Compound, Symmetry, System, Method, Remark, Result
Al5N3P2, I4/mmm, -, DFT-PBEsol, -, "near-Fermi-level density of states (DOS, window half-width ≈ 0.2 eV) 0.158 states/eV per atom"
MoCo₂IrSi₅, "Cm, #8", -, MACE-MPA-0 (machine-learned potential), -, K_0 173 GPa
Ba₂Mg₂Sb₃, "C2/m, #12", -0.5% uniaxial strain along [001], DFT-r2SCAN, -, directional harmonic mean hole mass ⟨1/m_h*⟩⁻¹ 0.439 m_e; strain-induced change in total energy 0.196 meV/atom; uniaxial tensile stress (negative in compression) -0.326 GPa
Ba₂TlPCl₂, "P6̄m2, #187", +1.5% biaxial strain in the (0001) plane, DFT-PBEsol, -, conduction-band effective mass 0.35 m_e
Pd₂AgSn, "P4/mmm, #123", -, optPBE-vdW, doubtful: it relaxed to a cell whose proportions differ from the given one's by over 8%; without LO-TO splitting, highest optical phonon frequency at Γ 171 cm⁻¹
La₂FeNiO₆, "R3̄, #148", -, DFT (LDA), -, "near-Fermi-level density of states (DOS, window half-width ≈ 0.2 eV) 0.529 states/eV per atom; spin polarization around the Fermi energy -91.02 %"
Sr2LuSbO6, C2/m, -, HLE16, -, computed minimum direct band gap 4.065 eV
Ta2Ni3PdAu2, Ibam, Ibam order with 25% unlike pairs, DFT-r2SCAN, -, volume 14.2 Å³/atom
Ag₂HgSnS₂Te₂, "Aem2, #39", -, PET-OMat-S (machine-learned potential), -, modulus of rigidity (Hill average) 13.94 GPa; Young's modulus E in the Hill approximation 37.33 GPa; VRH Poisson's ratio 0.339; longitudinal sound speed in the polycrystalline material 3.106 km s⁻¹; polycrystalline shear wave velocity 1.534 km s⁻¹; elastic-constant Debye temperature T_D 165.1 K
Sn₃Si₂, "R3m, #160", -, PET-OMAD-S (machine-learned potential), -, ΔE_f 0.12 eV atom⁻¹
CoIr₄Fe₃, "I4/mmm, #139", -, PBEsol+SOC, -, magnetization M 0.78 μB/atom
C4H21NO6, P21/m, at 2 GPa, HSE06+D3(BJ), -, computed minimum direct band gap 6.607 eV
UAg₂Si₂, "I4/mmm, #139", -, HSEsol, -, magnetization M 0.59 μB/atom
Ga2AlP2As, I4/mmm, on the lattice of In2AlP2As, optB88-vdW, -, "near-Fermi-level density of states (DOS, window half-width ≈ 0.2 eV) 0.575 states/eV per atom"
BaMgAg₂Nb₂O₈, "P3̄, #147", -, MACE-MPA-0 (machine-learned potential), -, volume 15.3 Å³/atom
TiSn₄C₅, "P3m1, #156", -, DFT-r2SCAN, -, computed band gap 1.07 eV